First-principles data

O_i in BaSr11Fe8O24 [No. 12] was studied in r²SCAN+U (remark: may include the filling of a band), where its single-atom oxygen binding energy in the host equals 0.45 eV.
Within DFT (r2SCAN), O_i in Zr2Pb [No. 62] (remark: in a cell of 24 atoms) is found to have a single-atom oxygen binding energy in the host of 4.85 eV and an excess volume of the cell with one added O atom over the pristine cell of 5.9 Å^3.
O_i in Ti2Co3Si [No. 194] was studied in DFT (r2SCAN), where its single-atom oxygen binding energy in the host equals 2.02 eV and its excess volume of the cell with one added O atom over the pristine cell equals 10.9 Å^3.
Within DFT (r2SCAN), O_i in TiAs (titanium arsenide) [No. 194] is found to have a single-atom oxygen binding energy in the host of 1.10 eV, an excess volume of the cell with one added O atom over the pristine cell of 9.5 Å^3 and a change in total magnetic moment of the cell on adding one O atom of 0.00 μ_B.
Within DFT (r2SCAN), O_i in Ca20Si8O33(CO3)3 [No. 1] is found to have a single-atom oxygen binding energy in the host of 0.49 eV, an excess volume of the cell with one added O atom over the pristine cell of -5.2 Å^3 and a change in total magnetic moment of the cell on adding one O atom of 0.00 μ_B.
Within DFT (r2SCAN), O_i in Zr5Sn4 [No. 193] is found to have a single-atom oxygen binding energy in the host of 2.94 eV, an excess volume of the cell with one added O atom over the pristine cell of 12.3 Å^3 and a change in total magnetic moment of the cell on adding one O atom of 0.00 μ_B.
O_i in Zr6SiSb2 [No. 189] was studied in DFT (r2SCAN), where its single-atom oxygen binding energy in the host equals 4.02 eV, its excess volume of the cell with one added O atom over the pristine cell equals 6.9 Å^3 and its change in total magnetic moment of the cell on adding one O atom equals 0.00 μ_B.
O_i in TiSi2-type titanium digermanide was studied in DFT (r2SCAN), where its single-atom oxygen binding energy in the host equals 0.87 eV, its excess volume of the cell with one added O atom over the pristine cell equals 13.8 Å^3 and its change in total magnetic moment of the cell on adding one O atom equals 0.00 μ_B.
Within DFT (r2SCAN), O_i in Zr3Sb [No. 82] is found to have a single-atom oxygen binding energy in the host of 5.01 eV, an excess volume of the cell with one added O atom over the pristine cell of 8.3 Å^3 and a change in total magnetic moment of the cell on adding one O atom of 0.00 μ_B.
O_i in Nb11WB12 [No. 38] was studied in DFT (r2SCAN), where its single-atom oxygen binding energy in the host equals -0.30 eV, its excess volume of the cell with one added O atom over the pristine cell equals 8.0 Å^3 and its change in total magnetic moment of the cell on adding one O atom equals 0.00 μ_B.
O_i in spurrite (Ca5Si2O8(CO3)) was studied in DFT (r2SCAN), where its single-atom oxygen binding energy in the host equals -1.22 eV, its excess volume of the cell with one added O atom over the pristine cell equals 10.0 Å^3 and its change in total magnetic moment of the cell on adding one O atom equals 0.00 μ_B.
Within DFT (r2SCAN), O_i in Sr6Mn2Fe2O13 [No. 123] is found to have a single-atom oxygen binding energy in the host of 1.38 eV, an excess volume of the cell with one added O atom over the pristine cell of -1.1 Å^3, a change in total magnetic moment of the cell on adding one O atom of 0.00 μ_B and an abs(ΔV) for one added O atom of 1.1 Å^3.